Calculated properties

1. tetragonal Ti3Zn2Si (P4/mmm, no. 123): SevenNet-0 (machine-learned potential) C44 57.59 GPa, ν (Hill average) 0.322, vL (polycrystal) 5.265 km/s, vt (polycrystal) 2.696 km/s, ΘD (elastic) 366.4 K
2. rhombohedral Na2AgTlCl6 (R3, no. 146): PET-OMat-S (machine-learned potential) C44 6.93 GPa, ν (Hill average) 0.371, vL (polycrystal) 3.150 km/s, vt (polycrystal) 1.428 km/s, ΘD (elastic) 161.2 K
3. tetragonal Sr2RuRhSi2 (P-4m2, no. 115): PET-MAD-S 1.6 (machine-learned potential) C44 32.10 GPa, ν (Hill average) 0.174, vL (polycrystal) 4.570 km/s, vt (polycrystal) 2.870 km/s, ΘD (elastic) 330.7 K
4. stannite Cu2ZnSnSe4: PET-OMAD-S (machine-learned potential) C44 34.46 GPa, ν (Hill average) 0.331, vL (polycrystal) 4.069 km/s, vt (polycrystal) 2.046 km/s, ΘD (elastic) 241.5 K
5. tetragonal Pb2CaSbBr2Cl (P4/mmm, no. 123): PET-OMAD-S (machine-learned potential) C44 9.49 GPa, ν (Hill average) 0.317, vL (polycrystal) 3.051 km/s, vt (polycrystal) 1.581 km/s, ΘD (elastic) 164.6 K
6. trigonal Sn2PtTe6 (P-3m1, no. 164): rev-vdW-DF2 C44 9.97 GPa, ν (Hill average) 0.362
7. SrCd2H6 (P-31m): PET-OMat-S+D3(BJ) (machine-learned potential) C44 19.82 GPa, highest Γ-point phonon frequency of the simulation cell 1270 1/cm, ν (Hill average) 0.381, vL (polycrystal) 3.460 km/s, vt (polycrystal) 1.517 km/s, ΘD (elastic) 212.3 K
8. tetragonal ScRuGa5 (P4/mmm, no. 123): PET-OMat-S (machine-learned potential) C44 55.41 GPa, ν (Hill average) 0.299, vL (polycrystal) 4.667 km/s, vt (polycrystal) 2.499 km/s, ΘD (elastic) 320.5 K
9. rhombohedral Ca2LaTaO6 (R-3, no. 148): MACE-MPA-0 (machine-learned potential) C44 55.56 GPa, ν (Hill average) 0.290, vL (polycrystal) 6.059 km/s, vt (polycrystal) 3.295 km/s, ΘD (elastic) 445.6 K
10. tetragonal ordered Hf2Ge0.5Si0.5 (I422, no. 97): PET-OMat-S (machine-learned potential) C44 108.5 GPa, ν (Hill average) 0.226, vL (polycrystal) 4.622 km/s, vt (polycrystal) 2.749 km/s, ΘD (elastic) 339.1 K
11. rhombohedral As2SSe2 (R-3m, no. 166): SevenNet-l3i5+D3(BJ) (machine-learned potential) C44 35.68 GPa, ν (Hill average) 0.293
12. tetragonal W4Cu (I4/mmm, no. 139): MACE-MPA-0 (machine-learned potential) C44 89.93 GPa, ν (Hill average) 0.349, vL (polycrystal) 4.699 km/s, vt (polycrystal) 2.264 km/s, ΘD (elastic) 305.6 K
13. trigonal PbCd2SSe2 (P-3m1, no. 164): PBEsol C44 33.98 GPa, ν (Hill average) 0.320, vL (polycrystal) 3.781 km/s, vt (polycrystal) 1.946 km/s, ΘD (elastic) 227.0 K
14. tetragonal Co4Al3Si (P4/mmm, no. 123): HSE06 (remark: doubtful) C44 132.4 GPa, ν (Hill average) 0.219, vL (polycrystal) 6.614 km/s, vt (polycrystal) 3.967 km/s, ΘD (elastic) 585.0 K
15. NiCo2Pt (P4/mmm): EAM (force field) C44 91.08 GPa, ν (Hill average) 0.366, vL (polycrystal) 4.571 km/s, vt (polycrystal) 2.102 km/s, ΘD (elastic) 310.4 K
16. rhombohedral Cd5SSe3Te (R3m, no. 160): PET-MAD-S 1.6 (machine-learned potential) C44 13.70 GPa, ν (Hill average) 0.351, vL (polycrystal) 3.530 km/s, vt (polycrystal) 1.693 km/s, ΘD (elastic) 183.8 K